We ran r²SCAN with the coupling to phonons on the Nb-Co-Cu compound Nb₄CoCu [P4/mcc] and found that its Sommerfeld constant γ from r2SCAN is 32.81 mJ/(mol K²).

We ran r²SCAN with the coupling to phonons on the Ra-Au compound Ra₃Au₂ [R-3m] and found that its Sommerfeld constant γ from r2SCAN is 4.07 mJ/(mol K²).

When ThRh2Ge2 [P4/nmm] is calculated with r²SCAN with the coupling to phonons, the Sommerfeld constant γ from r2SCAN is 11.96 mJ/(mol K²).

When the strontium rhodium boride SrRh₃B₂ [P6/mmm] is calculated with r²SCAN with the coupling to phonons, the Sommerfeld constant γ from r2SCAN is 3.39 mJ/(mol K²).

When the thorium platinum silicide ThPtSi₃ [I4mm] is calculated with r²SCAN with the coupling to phonons, the Sommerfeld constant γ from r2SCAN is 5.53 mJ/(mol K²).

We ran r²SCAN with the coupling to phonons on the iridium beryllium silicide Ir₃Be₂Si [P-3m1] and found that its Sommerfeld constant γ from r2SCAN is 2.24 mJ/(mol K²).

When Ti₂CN [R-3m] is calculated with r²SCAN with the coupling to phonons, the Sommerfeld constant γ from r2SCAN is 4.51 mJ/(mol K²).

When the technetium ruthenium silicide Tc₂RuSi₂ [I4/mmm] is calculated with r²SCAN with the coupling to phonons, the Sommerfeld constant γ from r2SCAN is 7.39 mJ/(mol K²).

When the Nb-Ru-Zn compound NbRu₂Zn [Fm-3m] is calculated with r²SCAN with the coupling to phonons, the Sommerfeld constant γ from r2SCAN is 12.30 mJ/(mol K²).

When ZrTcSb [I4/mmm] is calculated with r²SCAN with the coupling to phonons, the Sommerfeld constant γ from r2SCAN is 8.53 mJ/(mol K²).

When the Tc-Be compound TcBe₂ [Fd-3m] is calculated with r²SCAN with the coupling to phonons, the Sommerfeld constant γ from r2SCAN is 4.41 mJ/(mol K²).

When SrSn3 [P4mm] is calculated with r²SCAN with the coupling to phonons, the Sommerfeld constant γ from r2SCAN is 5.38 mJ/(mol K²).

When LaY2B6C3 [R-3m] is calculated with r²SCAN with the coupling to phonons, the Sommerfeld constant γ from r2SCAN is 9.37 mJ/(mol K²).

When tetragonal tin monophosphide is calculated with r²SCAN with the coupling to phonons, the Sommerfeld constant γ from r2SCAN is 1.58 mJ/(mol K²).